TiAl (P4/mmm), superlattice extrinsic stacking fault on (111), with a shift of 1/6[11-2] on each of two neighbouring planes
functional: r2SCAN
remark: this method missed its lab check; a lower, probably false magnetic state was set aside
fault energy per unit area: 182 mJ/m²

interstitial hydrogen at the Σ = 5 (310)[001] symmetrical tilt grain boundary in Al3Sc (L12 structure), one solute atom per 1.06 nm²
functional: RPBE
remark: not checked against measurements
lowest segregation energy relative to an interstitial site in bulk Al3Sc (negative = favored): -0.67 eV

wurtzite cadmium selenide, Sb_{Cd}
functional: HSE06
shortest Sb–Se bond length, q = +2: 2.63 Å
off-center distance of the Sb dopant, charge state +2: 0.01 Å
shortest Sb–Se bond length, q = +1: 2.72 Å
off-center distance of the Sb dopant, charge state +1: 0.04 Å

surface reaction CHCHCHCHCC_ads → CCHCHCHCC_ads + H_ads on single-crystal Mo(111)
functional: rev-vdW-DF2
remark: not checked against measurements
reaction energy at infinite separation of the adsorbed species: -0.65 eV

amorphous 5:1:3 indium-gallium-zinc oxide, In atom (bonded to 6 O; 3.89 Å from the defect) at an O vacancy holding two H (charge 0; as two H on metals; the missing O was bonded to 2 In and 1 Zn; nearest metals In at 2.1 Å, In at 2.1 Å, Zn at 2.2 Å, In at 3.2 Å and Zn at 3.2 Å)
functional: HSE06 on r2SCAN geometries
remark: such values missed their lab check, which had only other elements; a learned potential made the glass
nuclear quadrupole interaction constant C_Q(¹¹⁵In): 169 MHz

clean (0001) surface of ruthenium, reaction RuO4 → RuO3* + O* at a full inhibitor layer of butylphosphonic acid (bound by BuPO3H2 → PC4H10O3* + ½ H2; 5.7 per nm²), 1.57 nm² cell
functional: r2SCAN+rVV10
remark: not checked against measurements; includes a rearrangement of the surface; other bonds change too; the inhibitors move aside, over an unknown barrier; the reference layer relaxed to a lower form
E(adsorbed products) − E(separated reactants): -3.03 eV

TaF5/β-Si3N4(0001) with 6.0 NH2 and 6.0 NH per nm², coverage 0.67 per nm², intact
functional: r2SCAN+rVV10
deformation energy of the surface: 0.50 eV
adsorbate deformation energy: 0.65 eV
interaction energy between the distorted adsorbate and distorted surface: -3.05 eV
nonlocal correlation contribution to the adsorption energy (dispersion): -0.30 eV
ZPE change on adsorption: 0.01 eV
maximum adsorbate vibrational wavenumber (harmonic approximation): 752 1/cm

P42/nmc tetragonal HfO2, Ca on 3.12% of cation sites, compensating O vacancies on 1.56% of O sites, clamped to the polar phase's (111) plane at -2% biaxial strain, in its own lowest orientation, one quasi-random Hf31CaO63 cell
functional: PBEsol
remark: not checked against measurements; the tetragonal cell is distorted, and is tetragonal only on average; the atoms moved further after the cell was relaxed, which leaves some stress
one third of the trace of the optical dielectric tensor: 4.86